Simulation summary

N_O in low-density a-InGaZnO4 (4.75 g/cm³)
functional: HSE06 (relaxed in HSE06)
remark: a learned potential made the glass; not checked against measurements, and a related check on crystals missed
standard deviation σ of the site-resolved reaction energies for filling oxygen vacancies of charge 0 from ½N2 to give defects of charge -1 with the Fermi level at the bottom of the conduction band: 0.63 eV